Calculated properties

unsupported 6-cation-layer HfO2 (100) slab cleaved from the centrosymmetric orthorhombic Pbcn phase, indexed with a = 4.9 Å, b = 5.7 Å, c = 5.2 Å, coverage of 1 HF per 30 Å² on each surface | PBEsol on r2SCAN+rVV10 geometries (remark: not checked against measurements) | surface energy (mean of both faces, relative to the crystal and free HF at 0 K) 0.60 J/m² | energy relative to the bulk monoclinic (P21/c) phase and free HF at 0 K 318.9 meV per cation | energy of the crystal that it was cut from relative to the bulk monoclinic (P21/c) phase 133.1 meV per cation | energy change from the bare film (per HF taken up, negative if favorable) -2.466 eV
Pca2_1 ZrO2 (001) slab in vacuum (8 cation layers), polarization along c, per 27 Å² cell: 2 H2O on each side, 1 H⁺ removed from the positive side and added to the negative side | r2SCAN on r2SCAN+rVV10 geometries (remark: not checked against measurements) | surface energy (mean of both faces, relative to the crystal and free H2O at 0 K) -0.23 J/m² | energy relative to the bulk monoclinic (P21/c) phase and free H2O at 0 K 2.4 meV per cation | energy of the crystal that it was cut from relative to the bulk monoclinic (P21/c) phase 50.0 meV per cation
Pca2_1 Hf0.5Zr0.5O2 (100) slab in vacuum (6 cation layers), unpassivated surfaces, -3% equibiaxial strain, polar direction c, Hf and Zr ordered in alternate layers | r2SCAN+rVV10 (remark: not checked against measurements) | surface energy (mean of both faces, relative to the equally strained crystal) 1.95 J/m² | energy relative to the bulk monoclinic (P21/c) phase without strain 604.4 meV per cation | energy of the equally strained crystal that it was cut from relative to the bulk monoclinic (P21/c) phase without strain 117.1 meV per cation | vacuum level at the polarization's positive face minus that at its negative face -0.18 eV